Computed values

| crystal | symmetry | system | method | remark | result |
|---|---|---|---|---|---|
| rutile SnO<sub>2</sub> | - | Ti replacing Sn (TiSn), net spin 1 μB at charge +1 and 0 μB at charge 0 | HISS | from an extrapolated curve; such barriers missed their lab check, and real ones can be far lower | Marcus electron-capture barrier, q = +1 0.49 eV; classical hole-capture energy barrier from the crossing of the configuration-coordinate curves, initial charge 0 0.05 eV; Marcus hole-capture barrier, q = 0 0.05 eV |
| rutile TiO<sub>2</sub> | P4<sub>2</sub>/mnm, No. 136 | Ga–Mg complex (GaTi–MgTi), charge -3, atom: Mg with 6 O at 2.02 to 2.05 Å, part of the defect | r2SCAN ΔSCF | such values missed their lab check, which had only other elements; the frozen core may make Mg's shifts 10 to 20% too large | Mg 2p core-level binding energy shift relative to substitutional Mg on the Ti site in charge state -2 -0.10 eV; initial-state component of the Mg 2p XPS chemical shift, referenced to magnesium substituting for titanium in the -2 charge state -0.10 eV; final-state component of the Mg 2p CLS (vs. Mg_Ti with q = -2) 0.00 eV |
| diffusion of the pair of substitutional Ti and a vacancy on Ru sites along the Σ3 (112)[1-10] symmetric tilt grain boundary in CsCl-type RuAl | - | - | RPBE | not checked against measurements; the defect's lowest form includes an antisite, and might come apart; not relaxed in its magnetic state | energy of the defect at the boundary minus that of the same defect in bulk RuAl -0.82 eV |
| thermal ALD of ScSi on Sc/Si-terminated ScSi(010) (axes c < a < b) from Sc(N(CH3)2)3, then SiH3CH3 | - | doses: 10 Pa for 2 s then 100 Pa for 10 s, with 5 s purges | a mean-field microkinetic model on optB88-vdW//rev-vdW-DF2 (worse than guessing on published processes) | this model missed its lab check; the model has no silicide that is richer in Si; growth from the precursor alone may be false; the model has no sink for the precursor's carbon, so any that stays limits growth; saturation is unsure, as dense layers rebuild the surface; no growth of ScSi, with solid C favoured; that may be false, as this functional puts deposition too far uphill; not yet steady | net Sc growth per cycle at 400 °C 0.0061 atoms/nm² |
| 2H-MoS<sub>2</sub>:Re (P63/mmc, [Re] = 5.8×10²⁰ cm⁻³, 3.12% of Mo sites) | - | bulk layered crystal, periodic array of neutral dopants, at the undoped r2SCAN+rVV10 lattice, no spin-orbit coupling | r2SCAN on r2SCAN+rVV10 geometries | not checked against measurements | electron–dopant scattering potential (rms matrix element × cell volume) for states 1.14 Å⁻¹ apart and 0.01 eV from the band edge 120 eV Å³ |
| tetragonal (P42/nmc) HfO<sub>2</sub> co-doped with 6.25 at.% Ca and 12.5 at.% Ta (cation basis) | - | stress-free, one quasi-random Hf26Ta4Ca2O64 cell | HSE06 on r2SCAN+rVV10 geometries | not checked against measurements; the tetragonal cell is distorted, and is tetragonal only on average | highest occupied energy level vs. that of the polar Pca2_1 polymorph, aligned on the anions -0.28 eV; CBM position referenced to the CBM of the polar Pca21 phase, using anion alignment 0.24 eV |
| Pca2₁ HfO<sub>2</sub> with 6.25% Y on cation sites, compensated by vacancies on 1.56% of O sites | - | clamped to the polar phase's (001) plane at -2% biaxial strain, in its own lowest orientation, one quasi-random Hf30Y2O63 cell | DFT-LDA | not checked against measurements | energy above the polar Pca2_1 film -25.2 meV per formula unit |
| nickel interstitial in amorphous GeO<sub>2</sub> | - | charge 0, mean over cells' lowest sites | r2SCAN meta-GGA | not checked against measurements; a learned potential made the glass | E<sub>sol</sub> vs. bulk Ni 0.76 eV; incorporation energy relative to an isolated Ni atom -3.83 eV |
| initially bare InP(110), after adsorbing 8.2 I per nm² | - | 1.47 nm² cell | RPBE//r2SCAN+rVV10 | a rebuilt layer, which a real surface needn't reach; r2SCAN+rVV10 missed its lab check on level shifts | change in the vacuum level from the unmodified surface, with potentials aligned deep in the slab 1.50 eV |
| AlSb | F-43m, No. 216 | lattice Sb atom given an initial recoil energy, bonded to 4 Al, 144-atom cell at 0 K, kicked along [0.32 -0.48 1], 26° from pointing at a bonded neighbour, on a line that passes 1.2 Å from the Al atom 2.4 Å ahead | r2SCAN molecular dynamics | - | maximum displacement of the primary knock-on atom after a recoil of 6.91 eV 1.69 Å; maximum displacement of the primary knock-on atom after a recoil of 8.29 eV 1.97 Å; maximum displacement of the primary knock-on atom after a recoil of 9.95 eV 2.39 Å; maximum displacement of the primary knock-on atom after a recoil of 11.9 eV 3.03 Å; maximum displacement of the primary knock-on atom after a recoil of 13.1 eV 3.34 Å; maximum displacement of the primary knock-on atom after a recoil of 14.3 eV 3.60 Å |
| interstitial Ni atom in organosilicate glass (SiCOH) with CH3:Si = 1:1 | - | charge +1, mean over cells | DD-PBE0 on r2SCAN geometries | not checked against measurements; the glass is a bond-switching model | effective migration barrier over 10 Å, measured from the lowest site 1.08 eV |
| second intermediate species in Si–N bond rupture through attack of HF<sub>2</sub>⁻ on Si(NHSiH<sub>3</sub>)<sub>2</sub>(OH)-NHSiH<sub>3</sub> (a molecular model of silicon nitride) in aqueous medium | - | 3 further explicit waters, etchant at 1 mol/L, associative path; at this point: adduct | ωB97M-V/SMD//B3LYP-D4 | - | Wiberg bond index (WBI) for the Si-N bond to the departing group 0.76; IAO charge on the leaving N -1.19 e |
| an extra La atom in borosilicate glass with four B to 15 Si | - | charge +2, Fermi level at mid-gap, mean over cells' lowest sites | r2SCAN+rVV10 on r2SCAN geometries | not checked against measurements; the glass is a bond-switching model | E<sub>sol</sub> vs. bulk La -0.61 eV; incorporation energy relative to an isolated La atom -4.82 eV |
| a shorted capacitor of polar (Pca21) Hf0.5Zr0.5O2 (001) between N-ended TiN(111) electrodes | - | 8 cation planes thick, ordered alloy, rock-salt TiN strained to fit the film, abrupt single-domain model, polarization counted from cubic fluorite, with 1 O added for each outermost cation at its top interface, polarized away from the top interface | LDA on r2SCAN+rVV10 geometries | the same calculation in HSE06 missed its lab check; an electrode reconstructed; sensitive to spin | n-type Schottky barrier with polarisation pointing away from the interface 3.34 eV; electron injection barrier at the electrode to which the polarization points 3.89 eV; hole Schottky barrier height with polarization pointing away from the interface 0.67 eV; depth of the valence-band maximum below the electrode Fermi level (P toward the interface) 0.12 eV |
| dimerized silicon (100)-(2×1) with one Si–H bond per dimer atom | - | reaction Si-H* + Ge2H6 → Si-GeH3* + GeH4 (ligand exchange on a hydrogen-ended surface; GeH3 = germyl), 1.18 nm² cell | rev-vdW-DF2//r2SCAN+rVV10 | not checked against measurements | energy of adsorption of the unreacted species (exothermic taken as negative) -0.37 eV; E<sub>rxn</sub> (non-interacting reactants to non-interacting products) 1.00 eV; energy of the separated products relative to the separated reactants for the best site identified -0.18 eV; E(adsorbed products before desorption) − E(separated reactants) 0.83 eV; desorption energy E<sub>des</sub> of the gaseous product 0.17 eV |
| gaseous IrCp(CO)2 | - | name: dicarbonyl(cyclopentadienyl)iridium | G0W0@ωB97X-D3(BJ)//ωB97X-D3(BJ) | not checked against measurements | ionization energy of occupied level 13, counted from the highest, degenerate levels grouped 18.3 eV; ionization energy of occupied level 14, counted from the highest, degenerate levels grouped 18.5 eV; ionization energy of occupied level 15, counted from the highest, degenerate levels grouped 18.7 eV; ionization energy of occupied level 16, counted from the highest, degenerate levels grouped 19.0 eV; ionization energy of occupied level 17, counted from the highest, degenerate levels grouped 23.3 eV; ionization energy of occupied level 18, counted from the highest, degenerate levels grouped 27.8 eV |
| Al<sub>3</sub>Pt<sub>2</sub> | P-3m1, No. 164 | self-supporting film (orientation (10-10), thickness 2.99 nm), 25 atomic layers, both faces Al-terminated, 300 K, current along [0001] | PBEsol on rescaled r2SCAN geometries | not checked against measurements | ballistic electrical conductance per unit width with a rigid -0.2 eV shift of the Fermi level 12.0 G₀/nm; ballistic electrical conductance per unit width with a rigid -0.1 eV shift of the Fermi level 10.9 G₀/nm; ballistic electrical conductance per unit width with a rigid +0.1 eV shift of the Fermi level 9.79 G₀/nm; ballistic electrical conductance per unit width with a rigid +0.2 eV shift of the Fermi level 9.31 G₀/nm |
| the reaction Ru(cymene)(chd)* → Ru(cymene)* + chd* on Ru(0001) precovered with 5.0 O per nm² | - | 1.59 nm² cell, chd: 1,3-cyclohexadiene, cymene: p-cymene | harmonic transition-state theory on rev-vdW-DF2 | this method missed its lab check on clean surfaces' barriers; the barrier may be too high, as the path starts above the reactants' lowest state; the path may rise further; only an estimate, as no saddle converged; may be too fast, as any rise to the separated fragments isn't counted | 200 °C forward rate constant, log10(k/s⁻¹) -0.3; 300 °C forward rate constant, log10(k/s⁻¹) 2.1; 400 °C forward rate constant, log10(k/s⁻¹) 3.7 |
| reaction Rh(acac)(CO)2* + O* → Rh(CH3C(O)CHC(CH2)O)(CO)2* + OH* on Rh(100) | - | acac: acetylacetonate | harmonic transition-state theory on rev-vdW-DF2 | this method missed its lab check on barriers | lg(k<sub>f</sub>/s⁻¹) at 200 °C, site-normalised, unit coverages 3.8; lg(k<sub>f</sub>/s⁻¹) at 300 °C, site-normalised, unit coverages 5.2; lg(k<sub>f</sub>/s⁻¹) at 400 °C, site-normalised, unit coverages 6.3; log10 of the reverse reaction rate per site in s⁻¹ at unit coverages and 300 °C 4.2 |
| amorphous In-Ga-Zn oxide (In:Ga:Zn = 3:2:1) | - | O atom (bonded to 1 In and 2 Ga; 2.69 Å from the defect) at interstitial H (charge +1; as a hydroxyl; nearest metals Ga at 2.3 Å, Zn at 2.5 Å, Ga at 2.7 Å, In at 2.7 Å and Ga at 3.0 Å) | HSE06 on r2SCAN geometries | such values missed their lab check; a learned potential made the glass | ¹⁷O QCC (C_Q) 5.95 MHz |
| w-GaN:In with In at 8.33% of cation sites | - | (0001) film at 0% biaxial strain, one quasi-random Ga44In4N48 cell, uniform polarization reversal through the layered hexagonal structure | DFT-LDA | not checked against measurements | ferroelectric switching energy barrier 570.0 meV per formula unit; energy difference between the reversed and initial states at fixed dopant positions 0.0 meV per formula unit; half of the polarisation reversal 2P_s along the c-axis 133.8 μC/cm2 |
| wurtzite ZnO | - | Cu–N complex (CuZn–NO), charge -1, spin 1/2, about C3v symmetry, nucleus: O with 3 Zn at 1.95 Å and 1 Cu at 2.04 Å, 2.04 Å from the atom with the most spin, mean of 3 alike | HSE06 hybrid DFT | - | ¹⁷O A-tensor eigenvalue of smallest magnitude -5.66 MHz; ¹⁷O A-tensor eigenvalue of intermediate magnitude -6.18 MHz; largest-magnitude principal value of the ¹⁷O hyperfine tensor -20.6 MHz; core correction A<sub>1c</sub> to the ¹⁷O Fermi-contact hyperfine coupling 3.47 MHz |
| Al(acac)Cl2 adsorbed on Al/Cu-terminated η2-CuAl(001) (axes b < c < a) | - | acac: acetylacetonate | RPBE//rev-vdW-DF2 | the same calculation in rev-vdW-DF2 missed its lab check | adsorption energy, with more negative values meaning stronger binding -0.49 eV; formation energy relative to Al(s), CH<sub>4</sub>(g), H<sub>2</sub>O(g), HCl(g) and H<sub>2</sub>(g) 1.75 eV |
| the aqueous cleavage of the Si-O bond of Si(OH)3-OPO(OH)2 (a cluster model of phosphosilicate glass) by two HF | - | 3 further explicit waters, etchant at 1 mol/L, its parts already together, associative path | ωB97M-V/C-PCM//B3LYP-D4 | this method missed its lab check | Gibbs energy of activation at 25 °C taken as the largest increase from the reactants or any preceding minimum 37.2 kJ/mol; common logarithm of the transition-state theory (TST) rate per bond per second with 1 molar pre-associated etchant at 25 °C 6.3 |